Calculated properties

S_{Cl} in tetragonal Rb2ZrClBr5 (I4mm) (1 of 4 replaced) was studied in DD-r²SCANH (remark: doubtful: the cell's symmetry or starting geometry may have kept it from a lower structure), where its calculated widest gap near the Fermi level equals 3.042 eV and its calculated gap between filled and empty levels equals 3.042 eV.
A (001) slab of orthorhombic Zr3NbN3 (Cmcm) (9.2 Å thick) was studied in r²SCAN, where its surface energy equals 1.7 J/m².
A film, in (100) orientation, of Zr2Sn (approximately 8 Å thick) was studied in HSE06, where its work function equals 3.8 eV.
Si substituting for Ge in CaNiAgGe (P4/nmm) (1 in 8) was studied in GAM, where its density of states within about 0.4 eV of the Fermi level equals 0.605 states/eV per atom.
Within HSE06, Ag8Zn4Sn4S4Te11I (P1) is found to have a calculated gap between filled and empty levels of 0.000 eV.
VNi (P4/nmm) was studied in MVS, where its density of states within about 0.2 eV of the Fermi level equals 0.742 states/eV per atom and its mean Fermi velocity equals 3.048 10⁵ m/s.
Pd_{Hf}^{0} (14-fold site) in cubic Hf2Pd (Fd-3m) (24 atoms per supercell) was studied in r²SCAN, where its density of states within about 0.4 eV of the Fermi level equals 0.849 states/eV per atom.
Within HSE06, the (110) surface of MgLa2Al (Fm-3m) (5.4 Å film) is found to have a calculated band gap of 0.0 eV.